First-principles data

At the r²SCAN level, an O atom (bonded to 1 In, 1 Ga and 2 Zn; 3.89 Å from the defect) at interstitial H (charge +1; as a hydroxyl; nearest metals Zn at 2.3 Å, In at 2.5 Å, Zn at 2.8 Å, In at 2.9 Å and Zn at 3.1 Å) in a-InGaZnO4 obtained at a quenching rate of 270 K ps⁻¹ (remark: not checked against measurements; a learned potential made the glass; without the cell's charged background, about 0.2 eV higher per unit of positive charge; with the core hole its sign may differ) shows an initial-state contribution to the O 1s binding energy shift from the average over O atoms in the defect-free film of 0.80 eV and an initial-state ΔBE(O 1s) vs. the same atom without the defect of 0.21 eV.